{"compound": "amorphous InGaZnO4 (a-InGaZnO4)", "system": "O atom (of a hydroxyl; neighbours Zn at 2.07 Å (which has 5 O), In at 2.30 Å (5 O); H at 0.971 Å; 0.97 Å from the defect) at interstitial H (charge -1; as a hydroxyl; nearest metals Zn at 2.4 Å, Ga at 2.4 Å, Zn at 2.5 Å, In at 2.7 Å and In at 2.8 Å)", "method": "LAK ΔSCF on r²SCAN geometries", "remark": "a learned potential made the glass; metals trap two of the electrons, and in HSE06 such forms are almost never as stable as charge +1; without the cell's charged background, about 0.2 eV higher per unit of positive charge", "O 1s core-level shift (CLS) from the mean O binding energy in the pristine film [eV]": 0.74}
{"compound": "amorphous SiO2 with a surface OH density of 4.1 nm⁻²", "system": "O atom (in a molecule with no bond to the surface; bonded to H and C; donating an H bond to O) of intact adsorbed tBuCOOH, adsorbate coverage of 0.69 per nm²", "method": "r²SCAN ΔSCF on r²SCAN+rVV10 geometries", "remark": "not checked against measurements; one small patch, and a learned potential made the glass; the surface is metastable, as it has a lower form", "core-level O 1s binding-energy shift (relative to O bonded to H and C in gaseous tBuCOOH) [eV]": -0.36, "initial-state part of the O 1s shift (relative to O bonded to H and C in gaseous tBuCOOH) [eV]": 0.61, "final-state (screening) part of the O 1s shift (relative to O bonded to H and C in gaseous tBuCOOH) [eV]": -0.97}